formula; space group; system; measured; method; remark; result
4H-InSb; P63mc; -; -; Meep, on r2SCAN with the gap of HSE06; -; "wire-grid polarizer extinction ratio at 365 nm 45.9 dB; wire grid polarizer transmission (365 nm) 61 %"
TiSi15C16; P3m1; (10-12) slab; -; r2SCAN; may be polar; surface energy 3.17 J m-2
rock-salt InAs; Fm-3m; (210) slab; InAs (F-43m): surface energy 0.43 J/m² (single crystal, (110) face, indentation); r2SCAN; -; surface energy 0.50 J m-2
chrysoberyl (Al2BeO4); -; -; band gap 9.0 eV (chrysoberyl, single crystal); r2SCAN; -; calculated bandgap 7.35 eV
Ga2Tb4O9; P21/c; -; -; r2SCAN; -; bulk modulus B0 137 GPa
Al2MgGeSe2; I-4m2; -; -; r2SCAN+rVV10; -; "modulus of rigidity (G) 28 GPa; tensile modulus 71 GPa"
MoVN2; P-6m2; -; -; r2SCAN; -; "modulus of rigidity (G) 237 GPa; tensile modulus 584 GPa"
Mg2La3N4; R-3m; -; -; r2SCAN, with independent particles; -; "imaginary part of the film's refractive index at 193 nm 1.36; real part of the film's complex refractive index at 193 nm 2.11"
V2B2N2(BF4)F3; P-6c2; -; -; r2SCAN+U+rVV10; -; "modulus of rigidity (G) 24 GPa; tensile modulus 60 GPa"
PtOsW6; Pm-3; -; -; r2SCAN; -; ΔHf 0.06 eV/atom
HfBeN2; P3m1; -; -; at 0 K, r2SCAN; -; "largest clamped electro-optic coefficient 2.77 pm/V; max. n³r^S/ε (ε parallel to the field) 1.27 pm/V; maximum clamped electro-optic figure of merit n³r 47.4 pm/V"
CoFe5B2; Pmn21; (120) slab; -; r2SCAN; -; surface energy 2.78 J m-2
PKU-5 (Al4B6O15); -; -; -; r2SCAN; -; net spin moment 0.00 μ_B/atom
Sc4N3; R-3m; -; -; phonons alone in PBEsol, at 300 K; -; electron mean free path λ (300 K) 15.1 nm
AlTa6Hf; Pm-3; -; -; PBEsol; -; ΔHf -0.02 eV/atom
CdK2GeSe2S2; Fmm2; -; -; r2SCANh; -; net spin moment 0.00 μ_B/atom
Li2C6H2O4·2H2O; C2/m; -; -; r2SCAN; -; static dielectric constant 5.8
NiTa2O6; P321; -; -; r2SCAN+U; -; ΔHf -2.79 eV/atom
Sc4Ba3O9; R-3; -; -; r2SCAN; -; "pressure coefficient dν/dP of the highest optical mode at Γ 7.78 cm⁻¹ per GPa; Gruneisen parameter of the highest-frequency Gamma-point phonon 1.41; pressure shift rate dν/dP of the highest-wavenumber Raman band 6.50 cm⁻¹ per GPa; lowest mode Grüneisen parameter among Γ-point phonons above 50 cm⁻¹ 0.22; bulk modulus under hydrostatic pressure 132 GPa; maximum phonon frequency ω_max at the Gamma point (no NAC) 724 1/cm"
TcMo2VU8; Pmmm; -; -; r2SCAN+rVV10; -; calculated bandgap 0.00 eV
Pd6PH2; P2221; -; -; r2SCAN; -; ΔHf -0.26 eV/atom
AlBeSiO3N; P21/m; -; -; r2SCAN; -; volume per atom 9.9 Å3/atom
In6Cu3TlSiTe13; R3; -; -; r2SCAN+rVV10; -; "modulus of rigidity (G) 14 GPa; tensile modulus 36 GPa"
ordered GeSb0.5As1.5; Pbam; -; -; r2SCAN; -; bulk modulus B0 19 GPa